DFT results

We ran LDA on a sheet of SnSb2Te4 (+0.75% biaxial strain in its plane) and found that its hole mass (harmonic mean over directions) is 0.351 m_e, its energy relative to the unstrained cell is 0.594 meV/atom and its mean in-plane stress, positive in tension is 0.807 N/m.